Computed values

bare p(2×2) buckled-dimer (100) surface of silicon modified by adding 5.1 fluorine atoms per square nanometer, recoil ejection of F from the surface, T = 0 K, cell area A = 1.18 nm², outward recoil ⊥ surface, outermost F bound to 1 surface Si | DFT (r2SCAN) (remark: Bader's method divides the host's own bonds unreliably) | average QTAIM charge of the Si atoms directly bonded to it before the impulse: 0.83 e